wurtzite BeO in P63mc, interstitial Ar; HSE06; Ar–Be nearest-neighbour bond length for charge 0: 1.81 Å; Ar–Be nearest-neighbour bond length for charge -2: 1.99 Å; Ar–Be nearest-neighbour bond length for charge -4: 1.85 Å